First-principles data

formula; space group; system; method; remark; relative energy (lowest-energy terrace adatom site set to zero) [eV]
cubic Cu; Fm-3m, cubic; solute element Ag at the (111)-oriented free surface, (332) vicinal, no reconstruction, step B (close-packed, triangular microfacet), 11.7 Å terraces, Ag_ad on the terrace (fcc hollow), 1 Ag/7.6 Å of step; PBEsol; "not checked against measurements; on a coarse k-mesh"; 0.01